Simulation summary

DFT (LDA) gives K on the Sr site (K_{Sr}) in Bi2SrO4 (C2/m, No. 12) (1-in-4 replacement) a net spin magnetisation per cell of 1 μB and a largest on-site spin moment of 0.265 μB.
DFT (r2SCAN) gives neutral Co on the Cu site (Co_{Cu}) in CuCoRu2 (P-6m2, No. 187) (simulation box of 36 atoms) (remark: doubtful) a net spin magnetisation per cell of 16.36 μB.
DFT (PBEsol) predicts that neutral Ti on the Au site (Ti_{Au}) (12-fold site) in Au3MnTi4 (P4/mmm, No. 123) (simulation box of 32 atoms) (remark: doubtful) has a net spin magnetisation per cell of 1.309 μB and a largest on-site spin moment of 0.125 μB.
HISS predicts that neutral Cr on the Li site (Cr_{Li}) in a sheet of CrLiBr4 (simulation box of 36 atoms) has a net spin magnetisation per cell of 23 μB and a largest on-site spin moment of 3.724 μB.
r2SCAN+rVV10 gives Mn on the Ni site (Mn_{Ni}) in NiMgO2 (Pmmm, No. 47) (1-in-8 replacement) a net spin magnetisation per cell of 3 μB and a largest on-site spin moment of 4.176 μB.
DFT (PBEsol) predicts that neutral Se on the Au site (Se_{Au}) in AuLa2LiO2Se2 (P-4m2, No. 115) (simulation box of 32 atoms) has a net spin magnetisation per cell of 0.999 μB and a largest on-site spin moment of 0.234 μB.
DFT (PBEsol) predicts that a neutral N vacancy (site 5 of 5) in Al3B2N5 (R3m) (40-atom cell) (remark: doubtful: the moment doesn't fit the electron count, so bands are partly filled on this k-mesh) has a net spin magnetisation per cell of 0.875 μB and a largest on-site spin moment of 0.046 μB.
optPBE-vdW gives a neutral O vacancy (V_{O}) (next to 1 Mo) in In2MoSbO8 (Cmmm, No. 65) (simulation box of 24 atoms) (remark: not the ground state) a net spin magnetisation per cell of 1.966 μB and a largest on-site spin moment of 0.779 μB.
PBEsol+SOC predicts that Bi on the Se site (Bi_{Se}) (3-fold site) in gamma-Sr2GeSe4 (1-in-16 replacement) (remark: doubtful: the moment doesn't fit the electron count, so bands are partly filled on this k-mesh) has a net spin magnetisation per cell of 0.639 μB, a largest on-site spin moment of 0.192 μB and a magnitude of the largest atomic orbital magnetic moment of 0.045 μB.
DFT (r2SCAN) gives a neutral Ga vacancy in LiGaI4 (I-4) (48-atom cell) a net spin magnetisation per cell of 1 μB and a largest on-site spin moment of 0.334 μB.
DFT (LDA) predicts that As on the Te site (As_{Te}) in AlGaZnSe3Te (P1, No. 1) (1-in-5 replacement) has a net spin magnetisation per cell of 1 μB and a largest on-site spin moment of 0.715 μB.
mTASK predicts that Ta on the Y site (Ta_{Y}) in hexagonal delafossite CuYO2 (25% Ta doping) has a net spin magnetisation per cell of 0.000 μB and a largest on-site spin moment of 0.003 μB.
PBEsol+SOC predicts that the neutral Mg self-interstitial (Mg_{i}) in Fe2MgP2O8 (P1, No. 1) (simulation box of 26 atoms) has a net spin magnetisation per cell of 13.99 μB, a largest on-site spin moment of 3.462 μB and a magnitude of the largest atomic orbital magnetic moment of 0.142 μB.
DFT (r2SCAN) predicts that Ru on the Pb site (Ru_{Pb}) in pyrite-type lead dioxide (1-in-8 replacement) (remark: doubtful: the moment doesn't fit the electron count, so bands are partly filled on this k-mesh) has a net spin magnetisation per cell of 2.469 μB and a largest on-site spin moment of 1.534 μB.
DFT (r2SCAN) gives P on the O site (P_{O}) in rock salt zinc oxide (Fm-3m, No. 225) (1-in-27 replacement) a net spin magnetisation per cell of 1 μB and a largest on-site spin moment of 0.256 μB.
DFT (PBEsol) gives S on the O site (S_{O}) in Mn2Ba2As2O (C2/m, No. 12) (1-in-4 replacement) a net spin magnetisation per cell of 0.000 μB and a largest on-site spin moment of 3.231 μB.
DFT (PBEsol) predicts that Mn on the Co site (Mn_{Co}) in Pt3Co (P-6m2, No. 187) (1-in-9 replacement) (remark: doubtful) has a net spin magnetisation per cell of 27.63 μB.
BEEF-vdW gives In on the Sr site (In_{Sr}) in α-strontium metatantalate (1-in-4 replacement) (remark: doubtful: the moment doesn't fit the electron count, so bands are partly filled on this k-mesh) a net spin magnetisation per cell of 0.838 μB and a largest on-site spin moment of 0.370 μB.
DFT (PBEsol) gives the neutral Be self-interstitial (Be_{i}) in VAgBeO4 (I-4, No. 82) (simulation box of 35 atoms) a net spin magnetisation per cell of 2 μB and a largest on-site spin moment of 0.715 μB.
DFT (PBEsol) predicts that Au substituting for Y (site 4 of 4) in Ba3Y4O9 (R3) (25% Au) has a net spin magnetisation per cell of 2 μB and a largest on-site spin moment of 0.833 μB.
DFT (PBEsol) predicts that a neutral Li vacancy (V_{Li}) in FeMgLiO3 (C2, No. 5) (simulation box of 36 atoms) has a net spin magnetisation per cell of 1 μB and a largest on-site spin moment of 3.725 μB.
AM05 predicts that Co on the Ta site (Co_{Ta}) in M-type lutetium tantalate (1-in-4 replacement) has a net spin magnetisation per cell of 2 μB and a largest on-site spin moment of 1.098 μB.
AM05 gives Ru on the Zn site (Ru_{Zn}) in hexagonal zinc selenide (1-in-18 replacement) (remark: doubtful: a missing or small moment may come from starting with too little spin, or none) a net spin magnetisation per cell of 1.999 μB and a largest on-site spin moment of 1.264 μB.
DFT (PBEsol) gives As on the Sb site (As_{Sb}) in MnCa2SbO6 (C2/m, No. 12) (1-in-4 replacement) (remark: not the ground state) a net spin magnetisation per cell of 16 μB and a largest on-site spin moment of 3.256 μB.
r2SCAN+D3(BJ) predicts that Mg substituting for Na (6-fold site) in Fr2Na3I5 (C2/m) (1 in 9) has a net spin magnetisation per cell of 1 μB and a largest on-site spin moment of 0.564 μB.
PBEsol+SOC gives Te on the Cl site (Te_{Cl}) in AuKCl2 (P63/mmc, No. 194) (1-in-16 replacement) a net spin magnetisation per cell of 1 μB, a largest on-site spin moment of 0.363 μB and a magnitude of the largest atomic orbital magnetic moment of 0.338 μB.
DFT (r2SCAN) gives Ni on the Cu site (Ni_{Cu}) in chalcopyrite copper aluminum ditelluride (1-in-8 replacement) a net spin magnetisation per cell of 1 μB.
DFT (PBEsol) gives Gd substituting for Y in scheelite-type YVO4 (I41/a) (1 in 4) a net spin magnetisation per cell of 7 μB and a largest on-site spin moment of 6.821 μB.
DFT (r2SCAN) gives N on the O site (N_{O}) (3-fold site) in glaserite-type K1.5Na0.5MoO4 (P-3m1, No. 164) (1-in-24 replacement) a net spin magnetisation per cell of 1 μB and a largest on-site spin moment of 0.617 μB.
MS-PBEl gives Hg3Zn5FeSe9 (Cm) (close pair) a net spin magnetisation per cell of 8 μB and a largest on-site spin moment of 3.435 μB.
r2SCAN+D3(BJ)-ATM predicts that Nb on the Zn site (Nb_{Zn}) in wurtzite zinc sulphide (1-in-18 replacement) has a net spin magnetisation per cell of 3 μB and a largest on-site spin moment of 1.688 μB.
DFT (r2SCAN) gives O on the F site (O_{F}) in matlockite-type BaFI (1-in-8 replacement) a net spin magnetisation per cell of 0.999 μB and a largest on-site spin moment of 0.637 μB.